trigonal manganese cobalt iridium antimonide (Mn₂Co₂IrSb) (P3̄m1) | DFT-r2SCAN | D_calc: 10.96 g cm⁻³ | cohesive energy (E_coh): 4.48 eV atom⁻¹ | total density of states (TDOS) at EF: 0.262 per eV per atom
Ba3Cr2O8 (C2), double counting: following, kelvin: 600 | PBEsol+DMFT at 600 K | proportion of states on the magnetic ions at that gap's poorer edge: 0.0 %